First-principles data

| Formula | Space group | Theory | Result |
|---|---|---|---|
| FeCo2B | Pnma | r2SCAN | shortest Co–B distance 2.03 Å; shortest Fe–B distance 2.14 Å |
| Cs2AgU3S8 | Cm | r2SCAN+rVV10 | shortest Ag–S distance 2.58 Å; shortest U–S distance 2.64 Å; shortest Cs–S distance 3.43 Å |
| Sr2Ti2O5 | C2/m | r2SCAN+U | shortest Ti–O distance 1.91 Å; shortest Sr–O distance 2.56 Å |
| CsNa2CeI6 | R3 | r2SCAN+U | shortest Ce–I distance 3.16 Å; shortest Na–I distance 3.19 Å; shortest Cs–I distance 3.74 Å |
| Sc4FeAl | C2/c | r2SCAN | shortest Sc–Fe distance 2.65 Å; shortest Sc–Al distance 2.95 Å |
| La2YZnS5 | Cmc21 | r2SCAN | shortest Zn–S distance 2.27 Å; shortest Y–S distance 2.69 Å; shortest La–S distance 2.97 Å |
| Y3Ag8 | C2/m | r2SCAN | nearest-neighbour spacing d(Ag–Ag) 2.95 Å; shortest Y–Ag distance 3.01 Å |
| SrFe3(CO3)4 | R3 | r2SCAN+U | shortest C–O distance 1.27 Å; shortest Fe–O distance 2.06 Å; shortest Sr–O distance 2.50 Å |